First-principles data

According to r²SCAN, tetragonal CuAg2 in P4/nmm, #129 has a V/N of 15.3 A^3/atom.
At the r²SCAN level, ZrPdP in P-62m shows an unscreened Drude ħω_p of 2.92 eV, a minimum principal-axis bare plasma energy ħω_p,min of 2.73 eV, an energy of the lowest-lying plasmon of 18.73 eV, a total solar absorptance of an opaque surface of 51 %, a visible light transmittance of a 10 nm film of 28 % and an energy width ΔE of the hyperbolic window of 0.00 eV.